DFT results

We ran r2SCAN+U on Li2Zn2Mo3O12 (Pnma) and found that its magnetic moment is 0.00 μB per atom.
When the (100) surface of chalcopyrite CdGeP2 (I-42d) is calculated with r2SCAN, the surface energy is 0.82 J/m².
When CaMgTe2O8 (P2/c) is calculated with r2SCAN+rVV10, the bulk modulus is 107 GPa.
When hexagonal diamond Si (P63/mmc) is calculated with r2SCAN, the binding energy of a hydrogen-like acceptor is 38.8 meV, the orbital radius of a hydrogen-like acceptor is 15.8 Å, the binding energy of a hydrogen-like donor is 42.0 meV, the orbital radius of a hydrogen-like donor is 13.7 Å and the static permittivity that screens a point charge is 11.7.
When orthorhombic Ba2BiInSe5(021) (Cmc21) is calculated with r2SCAN+rVV10 (remark: perhaps lowered by a distortion), the surface energy is 0.62 J/m².
We ran derived from HSE06, and from the study of self-trapping (r2SCAN+rVV10, with the carrier's self-interaction removed), with any spin-orbit correction on tetragonal Mg4Te3Se (P-4m2) and found that its calculated band gap, with any spin-orbit shift, less the depth of the self-trapped hole's level is 2.07 eV.
When chalcopyrite ZnSiAs2 is calculated with the study of doping limits (r2SCAN, against HSE06's band edges), the n-type doping limit below the conduction-band bottom is 0.44 eV and the p-type doping limit above the valence-band top is -0.37 eV.
We ran HSE06 on monoclinic Sr3CaTi4O12 (Pm) and found that its formation energy is -3.27 eV per atom.
We ran r2SCAN+rVV10 on monoclinic Cu2HgSnTe2Se2(100) (C2) and found that its ionization energy is 4.89 eV.
We ran HSE06 on Y4Cu4W7O29(SeO3) (P1) and found that its calculated band gap is 1.56 eV.
When tetragonal Cs3Sr2Cl7 (I4/mmm) is calculated with HSE06, the calculated band gap is 6.23 eV.
When orthorhombic KSr4(BO3)3(010) (Ama2) is calculated with r2SCAN, the surface energy is 0.82 J/m².
When tetragonal W5Mo3(104) (P4/mmm) is calculated with the study of adsorption in HSE06+D4 (starting from r2SCAN's structures), the adsorption energy of CO by HSE06+D4 is -2.49 eV.
When orthorhombic ZrMoMn (Imma) is calculated with r2SCAN, the formation energy is -0.11 eV per atom.
When triclinic PtCd7Si8As4P12 (P1) is calculated with r2SCANh, the formation energy is -0.26 eV per atom.
We ran HSE06 with spin-orbit coupling where it matters, over all directions on Mg2GaPN4 (I-4) and found that its electron effective mass is 0.51 electron masses.